At the TPSS level, Cu3Al (P63/mmc) shows an electronic DOS in a window of about ±0.4 eV centered on the Fermi energy of 0.304 states/eV per atom.
According to DFT-PBEsol, a neutral S vacancy (next to 4 Cd) in Cd3ZnS2Te2 (Pmm2) (32-atom cell, from the pure elements) has a formation energy E<sub>f</sub> of 2.64 eV.
According to DFT (r2SCAN), the neutral point defect H<sub>i</sub> in magnesium germanide (P31m, #157) (27-atom cell) has an electronic DOS in a window of about ±0.4 eV centered on the Fermi energy of 0.173 states/eV per atom.
At the PBEsol+DMFT level, copper iron cobalt germanide (CuFeCoGe<sub>2</sub>) (Pmma, #51) shows a calculated band gap of 0.00 eV.
At the hybrid DFT (HSE06) level, the point defect Pt<sub>Ni</sub> in yttrium nickel germanide (Y<sub>2</sub>NiGe<sub>3</sub>) (P6/mmm, #191) (1 in 4) shows an energy of substitution of -0.87 eV.
According to hybrid DFT (HSE06), the neutral point defect Al<sub>Ga</sub> in gallium aluminum sulfide (GaAlS<sub>3</sub>) (R32, #155) (40-atom cell, from the pure elements) (remark: doubtful: it includes the strain energy of another functional's geometry) has a formation energy E<sub>f</sub> of -1.44 eV.
According to hybrid DFT (HSE06), barium strontium vanadium oxide (BaSrVO<sub>4</sub>) (Cmcm, #63) has a largest atomic spin magnetic moment of 0.950 Bohr magnetons.
According to r2SCAN+D3(BJ), the point defect Sb<sub>Bi</sub> (3-fold site) in BiAt (C2/m, #12) (1 in 12) has a unit-cell parameter a of 15.18 Å, a b lattice parameter of 4.406 Å, a lattice parameter c of 10.79 Å, an average bond length at the dopant site (3 nearest neighbors) of 2.967 Å and a per-atom volume change ΔV/V<sub>0</sub> of -0.404 %.
According to DFT (r2SCAN), Cu substituting for Sc in ScTe (P63/mmc) (1 in 16) has a unit-cell parameter a of 4.132 Å, a lattice parameter c of 13.76 Å, an average bond length at the dopant site (6 nearest neighbors) of 2.886 Å and a per-atom volume change ΔV/V<sub>0</sub> of 0.120 %.
At the r2SCAN+SOC level, barium gold phosphide (Ba<sub>2</sub>AuP) (R3m, #160) (remark: doubtful: it includes the strain energy of another functional's geometry) shows a formation enthalpy of -1.00 eV per atom.
According to PET-OMat-S (machine-learned potential), Cd<sub>4</sub>Se<sub>3</sub>Te (R3m, #160) has a mean atomic volume of 31.4 Å³/atom.
According to AM05, beta-RbCrCl<sub>3</sub> (100) (6.0 Å film) (remark: not the ground state) has a net magnetization of 0.80 μB per atom.
At the DFT (LDA) level, intermetallic Y<sub>3</sub>PdIn<sub>2</sub>Al<sub>3</sub> (10-10) (P-62m, #189) (12.3 Å film) shows an electronic DOS in a window of about ±0.2 eV centered on the Fermi energy of 0.638 states/eV per atom.
According to hybrid DFT (HSE06), a (001) slab of titanium vanadium silicide (TiV<sub>2</sub>Si<sub>6</sub>) (C222, #21) (6.4 Å film) has a WF of 3.98 eV.
At the GAM level, the (110) surface of PdAg2F5 (C2/c) (9.6 Å film) shows an ionisation energy of 5.75 eV.
At the PBEsol+DMFT level, the (11-20) face of YMn2Si (#160) (t_film = 5.8 Å) shows a highest long-lived on-site d-electron moment in the paramagnetic (PM) phase of 2.421 Bohr magnetons and a max. instantaneous d moment of 2.920 Bohr magnetons.